Calculated properties

YRh₂IrGa₄ (space group R-3m, No. 166), 193Ir Mössbauer spectrum; DFT-r2SCAN; Ir quadrupole splitting: -0.41 mm/s; EFG Vzz (Ir): -2.66 ×10²¹ V/m²; electric field gradient asymmetry η at the iridium nucleus: 0.00
TiMoNi₁₄ (space group P4/mmm, No. 123); DFT-r2SCAN; ωp: 2.60 eV; RMS Fermi velocity: 1.82 ×10⁵ m/s; bulk resistivity × electron mean free path: 17.4 ×10⁻¹⁶ Ω m²; lowest Drude plasma frequency: 1.72 eV; largest principal plasma frequency: 2.94 eV; ρ × λ (best axis): 14.2 ×10⁻¹⁶ Ω m²
Ba₃V₂Se₈ (space group R-3m, No. 166), holes; HSE06 with spin–orbit coupling; maximum S²σ/τ at 300 K: 7.0 ×10¹⁰ W/(m K² s)
LaBiO₃ (space group R3c, No. 161), holes; HSE06 with spin–orbit coupling; thermopower S with 1e+18 carriers/cm³ at 600 K: 820 μV K⁻¹; thermopower S with 1e+19 carriers/cm³ at 600 K: 622 μV K⁻¹; thermopower S with 1e+20 carriers/cm³ at 600 K: 424 μV K⁻¹; thermopower S with 1e+21 carriers/cm³ at 600 K: 229 μV K⁻¹
DyPt₂In (space group P6₃/mmc, No. 194); DFT-r2SCAN; EFG Vzz (Pt): -15.2 ×10²¹ V/m²; electric field gradient asymmetry η at the platinum nucleus: 0.00
VAgSb (space group P4/nmm); DFT-r2SCAN (remark: The state that began with all its spins parallel has moments of quite other sizes, and lies 62 meV per spin above this order in r2SCAN, which is far less than in the model. So its spins don't follow the model, and none of these values can be relied on); Néel temperature TN: 979 K; mean-field critical temperature: 1550 K; asymptotic Curie temperature: -1230 K; width of the magnon spectrum: 575 meV; highest magnon speed: 160 km s⁻¹; slowest magnon speed: 110 km s⁻¹
SrGa₂Si₂O₈ (space group P2₁/c, No. 14), vacancy on the Si sublattice, site 4e at 0.45 0.7 0.06; DFT-HSE06 (remark: further charges may be stable); charge-state transition level (+/2+) referenced to the VBM: 0.93 eV
HgIn₂UI₆ (space group P1, No. 1); r2SCAN+U; EFG Vzz (Hg): 1.94 ×10²¹ V/m²; electric field gradient asymmetry η at the mercury nucleus: 0.56; absolute value of the nuclear quadrupole coupling constant of mercury: 18.1 MHz; highest-frequency Hg NQR line: 9.52 MHz
SrCa₈Ir₂ (space group C2/m, No. 12); DFT-r2SCAN; EFG Vzz (Ir): 4.77 ×10²¹ V/m²; electric field gradient asymmetry η at the iridium nucleus: 0.36
AlTi2VO6 (space group P1); r2SCAN+U; one-dimensional rms displacement of Al atoms at 0 K: 0.043 Å; one-dimensional rms displacement of Ti atoms at 0 K: 0.039 Å; one-dimensional rms displacement of V atoms at 0 K: 0.038 Å; one-dimensional rms displacement of O atoms at 0 K: 0.052 Å
YOF (space group Pnma, No. 62); DFT-r2SCAN; αV/3 at 1000 K: 10.5 ppm/°C
BaRuB (space group P4/nmm, No. 129); r2SCAN+rVV10; absolute value of the nuclear quadrupole coupling constant of ruthenium: 192 MHz; highest-frequency Ru NQR line: 57.5 MHz; EFG Vzz (B): 1.60 ×10²¹ V/m²; absolute value of the nuclear quadrupole coupling constant of boron: 1.58 MHz; highest-frequency B NQR line: 0.788 MHz
HgCd₃O₄ (space group Pmn2₁, No. 31); GW (G₀W₀@HSE06); calculated bandgap energy: 1.05 eV
MnCoAl2 (space group P4/mmm); r2SCAN with spin–orbit coupling; Mn orbital moment for magnetization along the c axis: 0.021 Bohr magnetons; Mn orbital moment for magnetization along the a axis: 0.014 Bohr magnetons
SbAsTeSe2 (space group R3m), holes; HSE06 with spin–orbit coupling; maximum S²σ/τ at 900 K: 85 ×10¹⁰ W/(m K² s)
YAuSe₂ (space group Pmn2₁, No. 31), 197Au Mössbauer spectrum; r2SCAN+rVV10; Au quadrupole splitting: -4.49 mm/s; EFG Vzz (Au): -42.3 ×10²¹ V/m²; electric field gradient asymmetry η at the gold nucleus: 0.07